Computed values

We ran r2SCAN on r2SCAN+rVV10 geometries on a Co atom (bonded to 7 C) of intact adsorbed CoCp(CO)2 on bare TiO2 anatase (101) surface (coverage 0.86 per nm²) and found that its atoms-in-molecules (AIM) charge on Co in the ground state is 0.58 e, its Bader charge of Co with the core hole (hole charge included) is 0.48 e and its gain in QTAIM electron population of the adsorbate due to the core hole (exaggerates the charge transfer) is 0.10.
We ran r2SCAN on r2SCAN+rVV10 geometries on a Co atom (in C6H5CoO; bonded to 6 C, and to 2 Pt of the surface) of the adsorbed product of the step CoCp(CO)2 → Co(C5H5)(CO)* + CO* on Pt(111) (clean surface) (coverage 0.94 per nm²) (remark: not fully relaxed in its magnetic state; the product may have lower forms) and found that its atoms-in-molecules (AIM) charge on Co in the ground state is 0.63 e, its Bader charge of Co with the core hole (hole charge included) is 0.46 e and its gain in QTAIM electron population of the adsorbate due to the core hole (exaggerates the charge transfer) is 1.10.
When an additional cobalt atom in the amorphous TeO2 matrix (charge -1, mean over cells' lowest sites) is calculated with r2SCAN meta-GGA (remark: a learned potential made the glass; charge or spin leaves the guest in some cells), the q_Bader(Co) is 1.30 e and the total spin moment M_tot is 2 μB.
We ran r2SCAN on r2SCAN+rVV10 geometries on a surface Co atom (bonded to 9 Co, and to 2 F of the adsorbate; 0.1 Å above the adsorbate-free surface's top heavy atom) beside the adsorbed product of the step WF5* → WF4* + F* (earlier: WF6 dissociates at its bond to F) on bare Co(0001) (coverage 1.19 per nm²) (remark: the product may have lower forms) and found that its atoms-in-molecules (AIM) charge on Co in the ground state is 0.37 e, its Bader charge of Co with the core hole (hole charge included) is 0.21 e, its ground-state spin moment localized on Co is 2.03 μB and its m_spin at the Co site (core hole present) is 0.69 μB.
When an additional cobalt atom in the amorphous GeS2 matrix (charge 0, mean over cells' lowest sites) is calculated with r2SCAN meta-GGA (remark: a learned potential made the glass; the guest binds to a flaw of the glass in some cells), the q_Bader(Co) is 0.78 e and the total spin moment M_tot is 2 μB.